RPBE//r2SCAN+rVV10 gives the reaction O-GaCl2* + Sb(SiMe3)3 → O-GaCl(Sb(SiMe3)2)* + SiMe3Cl (ligand swap with a co-reactant; following O-H* + GaCl3 → O-GaCl2* + HCl; the grafted Ga is bonded to one O and one OH of the surface) on α-cristobalite SiO2(101) with 4.9 single silanols per nm² (1.63 nm² cell) (remark: not checked against measurements) an adsorption energy before reaction (negative if bound) of -0.25 eV, an E(separated products) − E(separated reactants) of -0.26 eV, a ΔE_rxn from the separated reactants to the separated products, at the most favourable site found of -0.54 eV, a reaction energy to the adsorbed product state, referenced to the separated reactants, before desorption of 0.21 eV and a desorption energy E_des (gaseous product) of -0.46 eV.